First-principles data

Formula & Case & Method & Remark & Result \\
\hline
hydroxylated (101) face of α-cristobalite (SiO₂) bearing 4.9 Q³ silanols per nm² & etch step (*O)3SiCl + Cl2(g) → (*O)2SiCl2 + *OCl (Cl2 breaking the Si-O back bond), 1.63 nm² cell & r²SCAN+rVV10 & - & pre-reaction highest occupied energy level of the slab with respect to vacuum -8.23 eV; lowest unoccupied level of the slab relative to the vacuum level before reaction -1.58 eV; Δμ_z per cell (TS − initial surface, z pointing out of the surface) -0.10 e Å \\
(111)-oriented silicon in which every top surface atom carries one Br atom & etch step (*Si)3SiBr + HF(g) → (*Si)3SiF + HBr(g) (HF replacing Br), 1.15 nm² cell & r²SCAN+rVV10 & its k-points omit Γ, so the gap may be too wide & pre-reaction highest occupied energy level of the slab with respect to vacuum -5.68 eV; lowest unoccupied level of the slab relative to the vacuum level before reaction -4.40 eV; E_HOMO − E_vac of the slab (after the step, any gaseous product desorbed) -5.78 eV \\
a-Si₃N₄ with coverages of 4.3 nm⁻² for F and 4.3 nm⁻² for NH & etch step (*N)2SiF2 + CF4(g) → (*N)SiF3 + *N(CF3) (CF4 breaking the Si-N back bond; once the site has reacted with 1 HF), at the Si that starts bonded to F at 1.58, F at 1.58, N at 1.72 and N at 1.74 Å, whose 1.72 Å bond breaks, 1.16 nm² cell & r²SCAN+rVV10 & one patch of a glass that a learned potential made; one site of one small amorphous model; the surface is metastable, as it has a lower form & pre-reaction highest occupied energy level of the slab with respect to vacuum -6.28 eV; lowest unoccupied level of the slab relative to the vacuum level before reaction -2.10 eV; Δμ_z per cell (TS − initial surface, z pointing out of the surface) 0.16 e Å; partial atomic charge (Hirshfeld) of the reacting N in the transition structure -0.31 e \\
a-HfO₂ with a surface OH coverage of 6.7 per nm² & inhibitor layer of trimethoxy(phenyl)silane (bound by SiPh(OMe)3 + H* → SiC8H11O2* + CH4O), 1.19 nm² cell, 0.8 molecules per nm² & r²SCAN+rVV10 & one patch of a glass that a learned potential made; sensitive to the site & slab E_HOMO (vacuum level = 0) -5.45 eV; E_LUMO of the slab relative to E_vac -1.55 eV \\